First-principles data

* free pair of neutral cesium and thallium atoms, best candidate found for the electronic ground state: scalar-relativistic r²SCAN energy separation of the two lowest-lying electronic configurations found at an internuclear distance of 2.8 Å 0.54 eV, energy separation of the two lowest-lying electronic configurations found at an internuclear distance of 3 Å 0.26 eV
* Ga-Zn-O in the amorphous phase (Ga:Zn at. ratio 2:1), O atom (bonded to 2 Ga and 1 Zn; 2.46 Å from the defect) at an O vacancy (charge +2; the missing O was bonded to 3 Ga; nearest metals Ga at 2.4 Å, Ga at 2.5 Å, Ga at 2.6 Å, Ga at 2.8 Å and Zn at 3.0 Å): HSE06 on r²SCAN geometries (remark: such values missed their lab check; a learned potential made the glass; includes a lasting rearrangement of the glass) ¹⁷O QCC (C_Q) 5.11 MHz
* gas-phase ligand-exchange reaction BCl3 + Al(CH3)3 → BCl2CH3 + Al(CH3)2Cl: transition-state theory with Eckart tunneling on r²SCAN-D4//ωB97X-D3(BJ) (remark: not checked against measurements; overstated, as the saddle lies below the reactants) log10 of the bimolecular rate constant in cm³/(molecule·s) at 100 °C (high-pressure limit) -14.8, log10 of the bimolecular rate constant in cm³/(molecule·s) at 200 °C (high-pressure limit) -14.7, log10 of the bimolecular rate constant in cm³/(molecule·s) at 300 °C (high-pressure limit) -14.6, log10 of the bimolecular rate constant in cm³/(molecule·s) at 400 °C (high-pressure limit) -14.5
* Zr(NEtMe)4 adsorbed on α-quartz SiO2(0001) with 9.7 geminal silanols per nm², coverage 0.70 per nm², intact: r²SCAN+rVV10 (remark: at best metastable, as a reacted form is lower in r2SCAN+rVV10) surface distortion energy 0.01 eV, adsorbate deformation energy 0.09 eV, interaction term of the adsorption energy, with adsorbate and surface in their deformed geometries -0.92 eV, nonlocal dispersion contribution to the adsorption energy -0.66 eV
* the aqueous cleavage of the Si-Sn bond of SiH3-SnH3 (a cluster model of SiGeSn) by OH⁻, 3 further explicit waters, etchant at 1 mol/L, associative path: DLPNO-CCSD(T)/CBS//B3LYP-D4 plus ωB97M-V/SMD solvation (remark: this method missed its lab check; the change with temperature is unreliable) per-bond log10 TST rate (rate in s⁻¹) for 1 M etchant at T = 80 °C 2.8
* gas-phase reaction SiMe2Cl2 + HF → SiMeFCl2 + CH4: ωB97M-V//PBE0-D3(BJ) (remark: not checked against measurements; the barrier from the reactants' complex may be much higher) one-step activation enthalpy at 298 K relative to the separated reactants 151.1 kJ mol⁻¹, Δ‡G (one step, 298 K, 1 bar, from separated reactants) 193 kJ mol⁻¹, Δ‡G (one step, 500 K, 1 bar, from separated reactants) 223 kJ mol⁻¹, Δ‡G (one step, 700 K, 1 bar, from separated reactants) 253 kJ mol⁻¹
* gas-phase electron-impact dissociative ionization e + Sb(SiH3)3 → Sb(SiH3)2⁺ + SiH3 + 2e: B2GP-PLYP-D3(BJ)//ωB97X-D3(BJ) (remark: not checked against measurements) Eth (thermochemical, 0 K) 10.50 eV
* reaction HI* + O* → OH* + I* on Ru/Si-terminated CsCl-type RuSi(110): harmonic transition-state theory on RPBE//rev-vdW-DF2 (remark: no saddle was found on the path) lg(kf/s⁻¹) at 200 °C, site-normalised, unit coverages 13.0, lg(kf/s⁻¹) at 300 °C, site-normalised, unit coverages 13.1, lg(kf/s⁻¹) at 400 °C, site-normalised, unit coverages 13.1, log10 kb (s⁻¹ per site, unit coverages) at 300 °C 0.8
* amorphous In-Ga-Zn oxide (In:Ga:Zn = 1:3:6), O atom (of a hydroxyl; neighbours Zn at 1.94 Å (which has 4 O), Zn at 2.03 Å (5 O), Zn at 2.07 Å (4 O); H at 1.020 Å; 1.02 Å from the defect) at interstitial H (charge +1; as a hydroxyl; nearest metals Zn at 2.2 Å, Zn at 2.4 Å, Zn at 2.4 Å, Ga at 2.6 Å and Zn at 2.8 Å): r2SCAN (remark: not checked against measurements; a learned potential made the glass; includes a lasting rearrangement of the glass; without the cell's charged background, about 0.2 eV higher per unit of positive charge; with the core hole its sign may differ) initial-state O 1s core-level shift (CLS) from the mean O binding energy in the defect-free film 0.74 eV, initial-state ΔBE(O 1s) vs. the same atom without the defect 1.60 eV
* chlorinated (-111) facet of m-HfO2 carrying 9.2 Cl per square nanometre, ligand transfer Cl* + Hhfac → hfac* + HCl, which hands hfac to a top Hf atom (originally bonded to 4 O and 3 Cl), lateral cell area of 1.31 nm²: r²SCAN+rVV10 (remark: includes the strain of a crowded layer; the saddle may be that of another motion) Bader charge of the reacting Hf atom at the transition state 2.69 e, Bader charge of the reacting Cl atom at the transition state -0.43 e, Bader charge of the reacting H atom at the transition state 0.40 e
* shorted ferroelectric capacitor with P4mm BaTiO3(001) meeting the terminal Ir plane of IrAl(001) at both interfaces, 16 cation planes thick, ending in TiO2 below and BaO above, CsCl-type IrAl strained to fit the film, abrupt single-domain model: r²SCAN+rVV10 (remark: not checked against measurements; the electrode is strained by up to 6.2%) energy difference between polarization states (up minus down) -0.53 J/m2
* Cl_O in amorphous In-Ga-Zn-O (In:Ga:Zn = 4:2:3), In–O bond distances of 2.07, 2.10 and 2.17 Å at this oxygen site before the defect is introduced: HSE06 (remark: a learned potential made the glass; not checked against measurements; one site in one model) energy of reaction of ½Cl2 with the oxygen vacancy of charge 0 to give a filled site of charge +1 (Fermi level at the bottom of the conduction band, negative if energetically favourable) -1.67 eV, energy of reaction of ½Cl2 with the oxygen vacancy of charge +2 to give a filled site of charge +1 (Fermi level at the bottom of the conduction band, negative if energetically favourable) -1.50 eV